{"compound": "(0001) surface of graphite", "system": "one impact of a neutral 14 eV Ar atom, incident at 60° from the normal, on a line that passes 1.80 Å from C at the top and 0.95 Å from C at the top, slab at 0 K", "method": "r2SCAN molecular dynamics", "remark": "one trajectory, not a mean", "greatest depth of the Ar (below the host's highest atom, negative above it) [Å]": -1.90, "closest approach of the projectile to any C atom [Å]": 2.21, "greatest recoil energy of any of the slab's C atoms [eV]": 0.75}
{"compound": "pristine Cu(111)", "system": "ordered monolayer of the phosphonic acid C11H26NO3P (R-PO(OH)2 → RPO3H* + ½ H2, R = 11-aminoundecyl), 3.64 molecules per nm², 1 per cell", "method": "rev-vdW-DF2", "remark": "this kind of calculation missed its lab check", "monolayer thickness (from the uncoated surface's top atom to the molecules', not counting H) [Å]": 12.2}
{"compound": "asymmetric 52.2° grain boundary (5 -11 3)/(-5 -9 7) (Σ31) in bcc W", "method": "r²SCAN", "remark": "not checked against measurements", "grain boundary energy [J/m²]": 2.67}
{"compound": "gaseous GeF4(OH2)⁺", "system": "doublet, in loosely held pieces, cation of: aquatetrafluorogermanium", "method": "ωB97X-D3(BJ)", "remark": "DFT may falsely share the charge between the ion's pieces", "shortest Ge-F distance [Å]": 1.673, "Ge-O distance [Å]": 3.992}
{"compound": "amorphous InGaZnO4", "system": "Ga atom (with a share of the trapped electrons; neighbours O at 1.92, 1.93, 1.95 and 2.02 Å; nearest metal Zn at 3.07 Å; 1.85 Å from the defect) at an O vacancy (charge 0; the missing O was bonded to 3 In and 1 Ga; nearest metals Ga at 1.8 Å, In at 2.0 Å, In at 2.3 Å, In at 2.6 Å and Ga at 3.6 Å)", "method": "LAK ΔSCF on r2SCAN geometries", "remark": "not checked against measurements; a learned potential made the glass; it may ionize in a larger cell", "core-level Ga 2p binding-energy shift (relative to its element's mean in the defect-free film) [eV]": -0.27}
{"compound": "B-ditantalum pentoxide", "space_group": "C2/c, monoclinic", "system": "interstitial Fe atom (Fe_i)", "method": "DD-RSH-CAM", "remark": "a lower state may be missing; less sure for a partly filled d or f shell; an unsure finite-size correction; the carriers may be the host's own; a charge may not be stable; this method missed its lab check", "transition level above valence band (+6/+3) [eV]": 1.15, "transition level below conduction band (+6/+3) [eV]": 4.51}
{"compound": "LaF3 (0001)", "system": "reaction La* + 3 F* + CH4(g) → La vacancy + LaF2(CH3)(g) + HF(g) at a top La atom (originally bonded to 9 F), 1.33 nm² cell", "method": "RPBE//r2SCAN+rVV10", "remark": "r2SCAN+rVV10 missed its lab check on which materials etch", "overall reaction energy per atom removed [eV]": 5.84}
{"compound": "heavily doped InAs (F-43m) with 1.56% substitution of In by Zn ([Zn] = 2.8×10²⁰ cm⁻³)", "system": "periodic array of neutral dopants, at the undoped r2SCAN+rVV10 lattice", "method": "r²SCAN", "remark": "not checked against measurements", "mean linear lattice strain if the cell were freed [%]": -0.129, "linear lattice strain per dopant density [Å³]": -4.64, "calculated change in the band gap from the dopants' lattice strain alone [eV]": 0.021}
{"compound": "ScAl", "space_group": "Pm-3m", "system": "0.2 at.% excess Al", "method": "r2SCAN + dilute-defect thermodynamics", "remark": "this method missed its lab check on diffusion in compounds; a lower path may exist", "effective activation energy at 300 °C of diffusion by the Sc interstitial, formation plus migration [eV]": 5.66}
{"compound": "AlN(0001) slab in which three of every four top aluminum atoms carry NH2 and the fourth carries NH3", "system": "reaction N-H* + MoOCl4 → N-MoCl4(OH)*, 1.00 nm² cell", "method": "r2SCAN+rVV10", "remark": "this method missed its lab check on barriers; other bonds change too; the polar slab has an unscreened field", "transition-state energy (relative to the separated reactants) [eV]": 0.29}
{"compound": "surface-bound MoI3 on (001)-oriented, Mo/N-terminated beta-phase Mo2N", "method": "rev-vdW-DF2", "remark": "some starts fell apart, so it may be short-lived", "zero-point energy change on adsorption [eV]": 0.02, "net Bader charge on the adsorbate [e]": -0.73, "work function change on adsorption (one adsorbate per 1.08 nm²) [eV]": 0.20, "highest harmonic wavenumber of the adsorbate [cm-1]": 279}
{"compound": "elemental rhodium", "space_group": "Fm-3m, cubic", "system": "free-standing [110] nanowire (d = 0.96 nm), 14 atoms per repeat", "method": "r²SCAN", "remark": "magnetic here, unlike the bulk, perhaps spuriously; functionals differ widely on its moments", "largest atomic magnetic moment [μB]": 0.71, "lowest atomic magnetic moment (negative if opposed to the largest) [μB]": 0.25, "net sum of the atomic magnetic moments (per 14-atom cell) [μB]": 7.74}
{"compound": "nickel disilicide", "space_group": "Fm-3m, cubic", "system": "interstitial Cl atom (Cl_i)", "method": "RPBE", "remark": "not checked against measurements; the real crystal may never be dilute in its defects; a host atom left its site as it relaxed; may depend on the cell's size", "formation energy relative to that of Cl's most stable site (extreme Ni-rich limit, where a native defect costs no energy) [eV]": 2.45, "formation energy relative to that of Cl's most stable site (extreme Si-rich limit, where a native defect costs no energy) [eV]": 1.80, "formation energy relative to that of Cl's most stable site (chemical potentials midway between their two extremes) [eV]": 2.13}
{"compound": "bare m-ZrO2(-111) surface", "system": "surface Zr atom (bonded to 6 O, and to F of the adsorbate; 1.6 Å below the adsorbate-free surface's top heavy atom; one of 3 alike) beside reacted NF3 (split into NO (with O from the slab, with no bond to the surface) and 3 × F (on Zr)), coverage 0.75 per nm²", "method": "HSE06 ΔSCF on r2SCAN+rVV10 geometries", "remark": "its lab check passed, but had no case like this; its calibration, in a metal, may not carry over; other products may be lower; less sure for a transition metal in a compound", "core-level Zr 3d5/2 binding energy (from the vacuum level of the adsorbate-free surface, calibrated to one measured line) [eV]": 187.01}
{"compound": "AlN with dual cation substitution by Mg (16.7%) and Ta (8.33%) in the layered-hexagonal (h-BN-type) phase, layers held planar", "system": "clamped to the wurtzite phase's (0001) plane at +2% biaxial strain, one quasi-random Al36Mg8Ta4N48 cell", "method": "r²SCAN", "remark": "not checked against measurements", "energy relative to the wurtzite film [meV per formula unit]": 190.7}
{"compound": "an isolated pair of neutral B and Y atoms", "system": "lowest electronic state found, relative to the separate atoms", "method": "scalar-relativistic Hartree-Fock", "remark": "not checked against measurements", "interaction energy (0.9 Å apart) [eV]": 65.15, "interaction energy (1 Å apart) [eV]": 40.53, "interaction energy (1.1 Å apart) [eV]": 25.55, "interaction energy (1.2 Å apart) [eV]": 16.54, "interaction energy (1.3 Å apart) [eV]": 11.09, "interaction energy (1.4 Å apart) [eV]": 7.667}